Experiment gives Se (P3121) a hole mass of 1.4 m_e (trigonal, density-of-states). With r2SCAN+D3(BJ), we obtain for Se (selenium) (space group P3121) (remark: doubtful: it relaxed to a cell whose proportions differ from the given one's by over 8%) a mh* (harmonic average over directions) of 0.386 m₀. With rev-vdW-DF2, we obtain for LiAlTe2 (lithium aluminum telluride) (space group R3m) (remark: doubtful: the gap is so narrow that the bands may be inverted) a mh* (harmonic average over directions) of 0.455 m₀. Calculations on a sheet of MoSSe with DFT-LDA (remark: doubtful) yield a mh* (harmonic average over directions) of 0.605 m₀. Calculations on Pb2ZrHfO6 (space group Pmm2) (+2% biaxial strain in the (001) plane) with r²SCAN (remark: doubtful) yield a mh* (harmonic average over directions) of 0.650 m₀. With GGA-PBE, we obtain for YGaN2 (space group R-3m) a mh* (harmonic average over directions) of 0.669 m₀. Calculations on Na4Br3Cl (space group Pm-3m) (+2% equibiaxial strain in (001)) with SCAN yield a mh* (harmonic average over directions) of 1.104 m₀, an elastic strain energy of -0.058 meV atom⁻¹ and a half-trace of the in-plane stress tensor (compression negative) of 0.993 GPa. Calculations on Ga2AlP3 (space group P3m1) with PBE+D3(BJ) yield a mh* (harmonic average over directions) of 0.263 m₀. Calculations on ZrSn3S8 (space group R-3m) (ε_[0001] = -0.8%, uniaxial) with r2SCAN+D3(BJ)-ATM yield a mh* (harmonic average over directions) of 0.897 m₀, an elastic strain energy of 0.390 meV atom⁻¹ and a longitudinal stress in uniaxial tension (+) or compression (−) of -0.671 GPa. Calculations on Li8GeO6 (space group R-3) with GGA-PBEsol (remark: doubtful) yield a mh* (harmonic average over directions) of 1.407 m₀. Calculations on ScIn3O6 (space group R3) with mBJ (remark: doubtful) yield a mh* (harmonic average over directions) of 2.453 m₀. Calculations on GeBi2Sb2S7 (space group P3m1) with rVV10 yield a mh* (harmonic average over directions) of 0.395 m₀. With GGA-PBE, we obtain for HfPtS4 (space group P2/m) a mh* (harmonic average over directions) of 0.613 m₀. Measurements on GaP (F-43m) find a hole mass of 0.5 m_e (zincblende, 300 K). Calculations on zinc-blende gallium(III) phosphide with LAK yield a mh* (harmonic average over directions) of 0.249 m₀. With GGA-PBEsol, we obtain for PdSeO4 (space group C2/c) (+2.4% shear strain between [100] and [010]) a mh* (harmonic average over directions) of 2.420 m₀, an elastic strain energy of 0.605 meV atom⁻¹ and a shear stress σs of 0.482 GPa. Calculations on SiO2 (silicon dioxide) (space group Cc) with vdW-DF-cx (remark: doubtful) yield a mh* (harmonic average over directions) of 2.886 m₀. Calculations on MgCd3S4 (space group R3m) with GGA-PBEsol yield a mh* (harmonic average over directions) of 0.372 m₀. Calculations on Pd3Nb2S8 (space group Pbam) with optB88-vdW yield a mh* (harmonic average over directions) of 0.783 m₀. Calculations on h-boron nitride (+3% strain along [0001], no Poisson relaxation) with GLLB-SC (remark: doubtful) yield a mh* (harmonic average over directions) of 1.031 m₀. Calculations on TeMoO6 (space group I4/m) with revPBE (remark: doubtful) yield a mh* (harmonic average over directions) of 1.766 m₀. With GGA-PBE, we obtain for MgCdZnTe3 (space group P3m1) a mh* (harmonic average over directions) of 0.247 m₀, a Hill shear modulus of 14.93 GPa, a Young's modulus E in the Hill approximation of 39.46 GPa, a single-crystal elastic constant C11 of 59.41 GPa and a single-crystal elastic constant C12 of 26.18 GPa. With DFT-LDA, we obtain for Cu2InGaO4 (space group C2/m) (+2% strain along [001], no Poisson relaxation) (remark: doubtful) a mh* (harmonic average over directions) of 2.412 m₀. With GGA-PBEsol, we obtain for InGaO3 (space group R3c) (+2% (10-10) biaxial strain, out-of-plane dimension fixed) (remark: doubtful) a mh* (harmonic average over directions) of 1.508 m₀. Calculations on Mg2Cd4Se3Te3 (space group P3m1) with GLLB-SC yield a mh* (harmonic average over directions) of 0.344 m₀. With rSCAN, we obtain for BeIn2P2S (space group P-6m2) a mh* (harmonic average over directions) of 0.368 m₀.